Simulation summary

| Formula | Symmetry | Method | Result |
|---|---|---|---|
| Na₇AgPd₄Te₇Se | Cm, monoclinic | r2SCAN+rVV10 | energy above the lowest-energy combination of other phases 52 meV atom⁻¹ |
| MnSi | P2₁/c, monoclinic | r²SCAN | elastic shear modulus 88 GPa; modulus of elasticity 228 GPa |
| Na2La2Sb2O | I4/mmm | r²SCAN | V/N 29.9 Å3/atom |
| Mn₂FeOsO₆ | R3, rhombohedral | r2SCAN+U | magnetic moment per atom 0.20 μB/atom |
| MnMoF₅ (112̄) surface | C2/c, monoclinic | r2SCAN+U | γ_surf 0.52 J m⁻² |
| Co₂Al₂S₅ | R3m, rhombohedral | r2SCAN+rVV10 | theoretical density 3.51 g/cm³; energy above the lowest-energy combination of other phases 25 meV atom⁻¹; cohesive energy (E_coh) 4.56 eV atom⁻¹ |
| Rb₄WS₅ | P2₁, monoclinic | HSE | computed minimum direct band gap 1.53 eV; computed E_gap with SO coupling 1.39 eV |
| BiRh3S6 | Pca21 | r2SCAN+rVV10 | V/N 18.2 Å3/atom |
| ZrTi2S6 | P-31m | rev-vdW-DF2 | ΔE_f -1.46 eV atom⁻¹ |
| FePd₆Au | I4₁/amd, tetragonal | r2SCAN+DMFT at 600 K with a fixed double counting | percentage of magnetic-ion-derived states at the poorer edge of the DMFT gap E_g, reported as 0 if E_g is zero or set by a wide band 0.00 %; DMFT average long-lived local moment per Fe atom 3.05 μ_B |
| Li₈Zn₂Ni₆O₁₅ | I4/mmm, tetragonal | r²SCAN | magnetic moment per atom 0.00 μB/atom |
| Y₂Ge | Pmma, orthorhombic | r²SCAN | theoretical density 5.28 g/cm³; energy above the lowest-energy combination of other phases 36 meV atom⁻¹; cohesive energy (E_coh) 4.83 eV atom⁻¹; DOS at E_F 0.57 per eV per atom |
| Sr5Sn2Ge | Pbcm | r²SCAN | magnetic moment per atom 0.00 μB/atom |
| ScCr₃As₃ | P3m1, trigonal | r2SCAN+rVV10 | magnetic moment per atom 0.04 μB/atom |
| Mn(SCN)₂ (001) surface | C2/m, monoclinic | r2SCAN+rVV10 | ionization potential 5.85 eV |
| MgNiO2 | Fd-3m | r2SCAN+U | site magnetic moment (max.) 1.70 μ_B; spontaneous magnetization 0.63 T; energy advantage of parallel spin alignment over the best alternative arrangement 1.2 meV per magnetic atom |